Calculated properties

W2Co (101) (space group I4/mcm, #140), 5.5 Å film
functional: r²SCAN
electronic DOS in a window of about ±0.2 eV centered on the Fermi energy: 1.091 states/eV per atom

cubic double perovskite strontium gallium tantalate, sulfur on the oxygen site (S(O)), 1 in 18
functional: DD-RSH-CAM
remark: doubtful: the cell's symmetry or starting geometry may have kept it from a lower structure
calculated largest gap near E_F: 5.463 eV
calculated E_LUMO − E_HOMO: 5.463 eV

Sb6SSe3Te5 (space group Cm, #8), 2D sheet, 2 layers
functional: LDA
remark: doubtful
EA: 4.78 eV

Hf2TiTe6, neutral hafnium vacancy defect (Vac(Hf)) in a sheet, 27-atom cell, from the pure elements
functional: GGA-PBEsol
formation energy: 4.34 eV

Nb2CuAl3 (space group P63/mmc)
functional: GGA-PBEsol
formation energy from the elements: -0.41 eV atom⁻¹

GaAlSb2 (100) (space group Pca2_1, #29), 15.0 Å film
functional: optB88-vdW
ionization potential: 4.54 eV

PtPdNi2Si2Ge2 (space group Pm, #6)
functional: MACE-MPA-0 (machine-learned potential)
compression modulus: 140 GPa

Ag7Cu2 (100) (space group P-1, #2), 9.3 Å film
functional: LDA
calculated band-gap energy: 0.00 eV

melilite-type Sr2MnGe2OS6, phosphorus on the oxygen site (P(O)), 1 in 4
functional: r2SCAN+rVV10
remark: not the ground state; doubtful: the run may have ended in a false, metastable or unconverged electronic or spin state
net spin magnetisation per cell: 21 Bohr magnetons

CaBi2F8 (space group I4/mmm)
functional: SevenNet-0 (machine-learned potential)
C44: 17.41 GPa
Poisson's ratio (Hill): 0.338
polycrystalline longitudinal sound velocity: 4.229 km s⁻¹
transverse wave speed c_T in a polycrystalline solid: 2.090 km s⁻¹
Debye temperature from elastic constants: 276.3 K

KSrBr3 (space group R-3, #148), selenium on the bromine site (Se(Br)), 4.17% Se
functional: rVV10
net spin magnetisation per cell: 1.002 Bohr magnetons
highest spin magnetic moment among all atomic sites: 0.486 Bohr magnetons

Mg2Cd3S4Se (space group Imm2, #44)
functional: HSE03
m_e*: 0.20 mₑ

NdTiGe (001) (space group P4/nmm, #129), 7.8 Å film
functional: GGA-PBEsol
magnetic moment: 1.31 μ_B/atom

Y2Ni3B6 (space group Cmmm)
functional: r²SCAN
volume per atom: 10.5 Å³ per atom

HfSnGe2O8 (space group Imm2, #44), neutral tin antisite on the germanium site (Sn(Ge)) (site 1 of 2), 36-atom cell, from the pure elements
functional: r²SCAN
formation energy: -0.21 eV

BaScAuS3 (space group Cmcm)
functional: HISS
m_e*: 0.84 mₑ